Task: estimate the ωB97M-V/SMD//B3LYP-D4 result for the aqueous oxidation of the Si-H bond of Si(NH2)3-H (a cluster model of hydrogen-rich nitride or polysilazane) by peracetic acid (with 3 extra water molecules treated explicitly, 1 mol L⁻¹ etchant, oxidation via a multistep mechanism) (remark: this method missed its lab check; the vibrations don't confirm a saddle).
Answer: electronic energy of the first transition state relative to the separated reactants (Si-O forms) -34.7 kJ/mol

Task: estimate the PBE0-D3(BJ)//ωB97X-D3(BJ) result for the gas-phase dissociative electron attachment e⁻ + isoprene → CH3C(CH2)CCH2 + H⁻ (parent molecule: 2-methyl-1,3-butadiene) (remark: not checked against measurements).
Answer: thermochemical threshold energy at 0 K 3.49 eV